DFT results

Q: What does r²SCAN give for HfTa3N6 (space group P21/m)?
A: The volume is 11 Å³/atom.

Task: estimate the HSE06 result for CdSiN2 (space group Pna21).
Answer: n-type Fermi surface complexity factor Nv*K* from HSE06 1, HSE06 electron effective mass along the lightest direction 0.31 m0, me* (HSE06, heaviest direction) 0.40 m0, smallest HSE06 direct gap between the first and second conduction bands near the band edge 2.6 eV, assured electron Fermi-surface complexity factor Nv*K* at the HSE06 level 1 and assured electron DOS mass mde calculated with the HSE06 hybrid functional 0.34 m0

Task: estimate the the study of doping limits (r2SCAN+rVV10, against HSE06's band edges) result for GaS (space group R3m).
Answer: depth of the n-type pinning level below the bottom of the conduction band -0.13 eV and p-type doping limit above the VBM -0.63 eV

Q: What does r2SCAN+rVV10 give for Cu3SbSe4 (space group I-42m)?
A: The Wulff shape elongation is 1, the degree of flatness of the equilibrium particle shape is 1.05, the surface area fraction of the dominant form on the equilibrium crystal shape is 51 %, the weighted surface energy γ̄ (Wulff shape) is 0.45 J/m^2, the energy of formation for a particle 5 nanometres in size is -0.137 eV/atom and the sphericity of the equilibrium crystal shape is 0.94.

Task: estimate the r²SCAN result for AcMgIn2 (space group Pnma).
Answer: total magnetic moment per atom 0.0 μ_B/atom

Q: What does DD-r2SCANH with spin-orbit coupling give for Mg4HgSe5 (space group I-4m2)?
A: The bandgap difference (lowest direct − fundamental, DD-r2SCANH) is 0.00 eV.

Task: estimate the r2SCAN+rVV10 result for palmierite-type Ba3Nb2O8 (space group R-3m).
Answer: E_form -3.2 eV/atom

Task: estimate the r²SCAN result for Tb4CuS3 (space group R-3m).
Answer: incompressibility 90 GPa

Task: estimate the HSE06 result for SrZnAsF (space group P4/nmm).
Answer: calculated energy band gap 1.5 eV

Task: estimate the r2SCAN+rVV10 result for Gd2PI2 (space group P-3m1).
Answer: volume 31 Å³/atom

Q: What does PBEsol give for MgRh3 (space group Imm2)?
A: The E_form is -0.2 eV/atom.

Q: What does r²SCAN give for Sr3Hf2O7 (space group Ccce)?
A: The r2SCAN-calculated ε_inf is 3.89.